| crystal | case | functional | remark | segregation energy from an interstitial site in bulk TiSi2 (negative if bound) (most stable site) [eV] |
|---|---|---|---|---|
| interstitial N at the (113) twin boundary in C54 TiSi2 | 1 solute atom per 0.72 nm², axes chosen with a < b < c | PBEsol | not checked against measurements | -1.97 |